Task: estimate the r²SCAN+D3(BJ)-ATM+SOC result for orthorhombic Ga2AlN3(110) surface (C2221) (12.7 Å film) (remark: doubtful: it includes the strain energy of another functional's geometry).
Answer: surface energy per unit area 3.9 J m⁻²